Calculated properties

BP in R-3m, (11-20) surface, 4.8 Å film / r²SCAN+D3(BJ)-ATM / work function 5.57 eV